[r²SCAN on HSE06 geometries] 4H-silicon carbide, substitutional Ge impurity at the Si site next to a substitutional vanadium impurity at the Si site, 4H polytype, charge 0, spin 1/2, on the hexagonal site of Si and the quasi-cubic site of Si, about Cs symmetry, nucleus: C with 3 Si at 1.86 to 1.89 Å and 1 V at 1.95 Å, 1.95 Å from the atom with the most spin: integrated spin magnetization in the atom's Voronoi volume = -0.016 electrons
[PBEsol on HSE06 geometries] monoclinic hafnium oxide, La–Sc complex (LaHf–ScHf), charge -1, spin 1/2, about C1 symmetry, nucleus: Hf with 7 O at 2.05 to 2.22 Å, 3.05 Å from the atom with the most spin (remark: this charge is never the stable one): integrated spin magnetization in the atom's Voronoi volume = -0.004 electrons